Calculated properties

Task: estimate the PET-OMat-S (machine-learned potential) result for Zr<sub>3</sub>Hf<sub>2</sub>CN<sub>4</sub> (I4mm).
Answer: bulk modulus 236 GPa